Simulation summary

crystal	case	method	remark	result
the gas-phase abstraction Ru(cymene)(tmm) + CH3 → Ru(cyclo[C(CH(CH2)(CH3))CHCHC(CH3)CHCH])(tmm) + CH4	cymene: p-cymene, tmm: trimethylenemethane	transition-state theory with Eckart tunneling on PBE0-D3(BJ)//ωB97X-D3(BJ)	not checked against measurements	log₁₀ of the rate coefficient in cm³ molecule⁻¹ s⁻¹ at 100 °C in the high-pressure limit -18.0; log₁₀ of the rate coefficient in cm³ molecule⁻¹ s⁻¹ at 200 °C in the high-pressure limit -17.2; log₁₀ of the rate coefficient in cm³ molecule⁻¹ s⁻¹ at 300 °C in the high-pressure limit -16.6; log₁₀ of the rate coefficient in cm³ molecule⁻¹ s⁻¹ at 400 °C in the high-pressure limit -16.1
surface-bound SiI2 on (210)-oriented HfSi (silicon termination, axial lengths b < c < a)	-	rev-vdW-DF2	this method missed its lab check on binding energies	harmonic Gibbs free energy of adsorption at 10 Pa and 200 °C -1.87 eV; harmonic Gibbs free energy of adsorption at 10 Pa and 300 °C -1.60 eV; harmonic Gibbs free energy of adsorption at 10 Pa and 400 °C -1.34 eV
α-cristobalite SiO2(101) slab bearing 4.9 single silanols (≡Si-OH) per square nanometer of surface	band of the O-C stretch of CH2 bonded to C and O (mixed with the skeletal bend at CH2 bonded to C and O; rock of CH2 bonded to C and O; the lower in wavenumber of 2 such; one mode per cell) at the reacting site after the step O-HfCl3* + glycol → O-HfCl2(OCH2CH2OH)* + HCl (earlier: HfCl4 binds at O-H and loses Cl as HCl), simulation cell of 1.6 nm²	PBEsol	another conformer than in r2SCAN+rVV10; the product may have lower forms	average bond length for the stretching mode 1.446 Å
amorphous gallium zinc oxide with an atomic Ga:Zn ratio of 2:1	Ga atom (bonded to 4 O; to 5 O without the defect; 3.70 Å from the defect) at interstitial H (charge +1; as a hydroxyl; nearest metals Ga at 2.4 Å, Ga at 2.5 Å, Zn at 2.5 Å, Ga at 2.6 Å and Ga at 3.4 Å)	LAK on r2SCAN geometries	such values missed their lab check; a learned potential made the glass; includes a lasting rearrangement of the glass	C_Q(⁷¹Ga) 19.6 MHz